Simulation summary

Calculations on H trapped at a vacancy of Al in cubic AlNi [Pm3̄m, no. 221] (2 Ni and 2 Al around H, after a single Ni atom has migrated from its regular site to one normally occupied by Al) with DFT (r2SCAN) yield a nearest H–Ni separation of 1.59 Å, a nearest H–Al separation of 2.01 Å and a d(H–V_Ni) with the vacancy at the nearest ideal Ni site of 1.39 Å.